r2SCAN meta-GGA predicts that monoclinic GaPd4Sc (C2/m, monoclinic) has an unscreened plasma frequency of 4.83 eV, a root mean square (RMS) electron velocity on the Fermi surface of 6.46 ×10⁵ m/s, a ρ_0λ product of 14.2 ×10⁻¹⁶ Ω m², a smallest intraband plasma frequency of 4.61 eV, a largest principal value of ω_p of 5.18 eV and a product of resistivity and electron mean free path along the most favourable axis of 12.5 ×10⁻¹⁶ Ω m².
r²SCAN+SOC predicts that monoclinic C12H10Br2 (C2/c, monoclinic) has a spin splitting ΔE_VB of 0.00 meV, a spin-splitting parameter α of the valence band of 0.00 eV Å, an energy separation of the spin-split conduction bands of 0.00 meV and a k-linear conduction-band spin-splitting coefficient of 0.00 eV Å.